DFT results

According to r2SCAN on HSE06 geometries, the Hf-Hf pair (Hf_{Ge}–Hf_{Ge}) in hexagonal GeO2 (charge +1, spin 1/2, about C1 symmetry, nucleus: Ge with 4 O at 1.73 to 1.74 Å, 3.36 Å from the atom with the most spin) (remark: a lower, rearranged state exists; the isotropic part lacks core polarization) has an isotropic ⁷³Ge hyperfine coupling a of 0.93 MHz and an axial ⁷³Ge hyperfine coupling b (A∥ = a + 2b) of -0.07 MHz.
At the DD-PBE0 on HSE06 geometries level, interstitial C in diamond-cubic Ge in Fd-3m (at the measured lattice, charge +1, spin 1/2, about C2v symmetry, nucleus: Ge with 1 C at 1.86 Å and 2 Ge at 2.39 Å, 1.86 Å from the atom with the most spin) (remark: the isotropic part lacks core polarization) shows an isotropic ⁷³Ge hyperfine coupling a of 10.1 MHz and an axial ⁷³Ge hyperfine coupling b (A∥ = a + 2b) of 0.31 MHz.